First-principles data

DD-RSH-CAM predicts that Mo_Sr in cubic strontium titanate [#221] has a d_min(Mo–O), q = +1 of 1.98 Å and a distance of the Mo atom from the lattice site, charge +1 of 0.90 Å.